First-principles data

DFT-HSE06 gives Y₄NO₃ [Pm-3m, No. 221] a VRH Poisson's ratio of 0.237, a polycrystalline P-wave velocity of 7.037 km s⁻¹, a transverse acoustic velocity vT in polycrystalline form of 4.131 km s⁻¹ and a Debye temperature (elastic) of 568.1 K.

Measurements on BaF2 (Fm-3m) find a Poisson's ratio of 0.31 (cubic, polycrystal, 293 K), a longitudinal speed of sound of 4.35 km/s (fluorite, polycrystal), a transverse speed of sound of 2.284 km/s (fluorite, 298 K, Hill average, pulse superposition) and a Debye temperature of 282 K (cubic). DFT-PBEsol gives cubic BaF₂ [Fm-3m, No. 225] (relaxed from the fluorite structure) a VRH Poisson's ratio of 0.318, a polycrystalline P-wave velocity of 4.384 km s⁻¹, a transverse acoustic velocity vT in polycrystalline form of 2.265 km s⁻¹ and a Debye temperature (elastic) of 281.9 K.